First-principles data

At the DD-r2SCAN level, a Mn_Mg center in rock-salt MgO (most favourable atomic arrangement for each defect charge) (remark: not checked against measurements) shows a relaxation volume of the defect with charge +2, electron chemical potential at the VBM of 0.2 Å³ and a relaxation volume at charge +2, Fermi level at the bottom of the conduction band of 20.9 Å³.
At the DD-r2SCAN level, an Al_Si-Fᵢ pair in diamond cubic Si (most favourable atomic arrangement for each defect charge) shows a relaxation volume in charge state 0 of 17.3 Å³, a slope of the defect formation energy versus biaxial strain in the (001) plane (tensile positive) for charge state 0 of -135 meV/%, a dE_f/dε for uniaxial stress ∥ [110] (ε > 0 in tension, q = 0, min. over orientations) of -96 meV/% and a strain sensitivity of the defect formation energy under [110] uniaxial tensile stress, signed maximum over orientations (q = 0) of -30 meV/%.
At the DD-r2SCAN level, a V_Al-Hᵢ pair in w-AlN (most favourable atomic arrangement for each defect charge) (remark: not checked against measurements) shows a relaxation volume of the defect with charge -2, electron chemical potential at the VBM of 4.5 Å³, a relaxation volume at charge -2, Fermi level at the bottom of the conduction band of -9.6 Å³, a sensitivity of the defect formation energy to biaxial tensile strain in the (001) plane, charge state -2, electron chemical potential at the VBM of -328 meV/%, a strain derivative of the defect formation energy for uniaxial stress along [100] (tensile strain positive), charge state -2, EF at the VBM, minimum over defect orientations of -126 meV/% and an upper limit over orientations of the formation energy vs. tensile strain slope, uniaxial stress along [100], charge -2, Fermi energy at the valence band edge of -112 meV/%.
According to HSE06, a B_Si-P_Si pair in 4H-SiC (most favourable atomic arrangement for each defect charge) (remark: not checked against measurements) has a relaxation volume in charge state 0 of -9.1 Å³, a slope of the defect formation energy versus biaxial strain in the (001) plane (tensile positive) for charge state 0 of 243 meV/%, a dE_f/dε for uniaxial stress ∥ [100] (ε > 0 in tension, q = 0, min. over orientations) of 94 meV/% and a strain sensitivity of the defect formation energy under [100] uniaxial tensile stress, signed maximum over orientations (q = 0) of 97 meV/%.
According to r²SCAN, P trapped at a vacancy of Al in RuAl [Pm-3m] (P next to 8 Ru and 6 Al) (remark: rough, from a coarse k-mesh) has a defect relaxation volume of -3.0 Å³.
According to HSE06, a Mg_Al center in α-Al₂O₃ [R3̄c, rhombohedral] (most favourable atomic arrangement for each defect charge) (remark: not checked against measurements) has a relaxation volume in charge state 0 of 5.4 Å³.
According to DD-r2SCAN, a vanadium substitutional on Si in alpha-quartz SiO₂ [P3₂21, trigonal] (most favourable atomic arrangement for each defect charge) (remark: not checked against measurements) has a relaxation volume in charge state 0 of 10.8 Å³.
According to DD-r2SCAN, Sn on In's site next to Zn on Ga's site in InGaZnO4 [P2/m] (with its cations ordered, in its lowest form at each charge) (remark: not checked against measurements) has a relaxation volume in charge state 0 of 1.2 Å³, a slope of the defect formation energy versus biaxial strain in the (001) plane (tensile positive) for charge state 0 of 21 meV/% and a ∂E_form/∂ε for [100] uniaxial loading with free lateral relaxation, tensile strain positive, charge 0 of 16 meV/%.
At the r2SCAN (VASP) level, Bi on P's site at the antiphase boundary on (110) in GaP [F4̄3m, cubic] (after a lateral shift from the ideal structure, charge state 0) shows a relaxation volume far from the fault of 17.2 Å³.
At the RPBE level, a Sb_Ti center in rock-salt TiC [Fm3̄m, cubic] (remark: not checked against measurements) shows a defect relaxation volume of 6.3 Å³, a strain derivative of the formation energy under tensile biaxial strain in the (001) plane of -142 meV/% and a slope of defect formation energy vs. axial tensile strain, uniaxial stress in the [100] direction of -57 meV/%.
At the r²SCAN level, C on O's site next to Si on Hf's site in monoclinic HfO2 [P21/c] (in its lowest form at each charge) (remark: not checked against measurements) shows a relaxation volume of the defect with charge -2, electron chemical potential at the VBM of 7.6 Å³, a relaxation volume at charge -2, Fermi level at the bottom of the conduction band of 5.9 Å³, a sensitivity of the defect formation energy to biaxial tensile strain in the (001) plane, charge state -2, electron chemical potential at the VBM of -54 meV/% and a dE_f/dε (uniaxial stress ∥ [100], tensile ε > 0, q = -2, EF = E_VBM) of -186 meV/%.
According to HSE06, a Mg_Si-O_N pair in beta-Si₃N₄ (most favourable atomic arrangement for each defect charge) (remark: not checked against measurements) has a relaxation volume of the defect with charge +1, electron chemical potential at the VBM of 8.5 Å³ and a relaxation volume at charge +1, Fermi level at the bottom of the conduction band of 10.7 Å³.
At the r²SCAN level, a Si_C-V_C pair in cubic diamond (C) (most favourable atomic arrangement for each defect charge) shows a relaxation volume in charge state 0 of 3.2 Å³, a slope of the defect formation energy versus biaxial strain in the (001) plane (tensile positive) for charge state 0 of -159 meV/%, a dE_f/dε for uniaxial stress ∥ [110] (ε > 0 in tension, q = 0, min. over orientations) of -221 meV/% and a strain sensitivity of the defect formation energy under [110] uniaxial tensile stress, signed maximum over orientations (q = 0) of 64 meV/%.
According to r²SCAN, a V_Al center in Al₃Hf [I4/mmm, tetragonal] (Strukturbericht D022, Wyckoff position of multiplicity 4, point symmetry -4m2) has a relaxation volume in a 108-site supercell of -0.9 Å³.
According to r2SCAN (VASP), Ca on Au's site at the intrinsic stacking fault on (111) in Au [Fm3̄m, cubic] has a relaxation volume far from the fault of 7.3 Å³.
According to r²SCAN, interstitial Mo in Al5Mo [R-3c] (remark: a host atom left its site as it relaxed; may depend on the cell's size) has a relaxation volume in a 192-site supercell of 26.0 Å³ and a shortest defect–Al distance of 2.32 angstrom.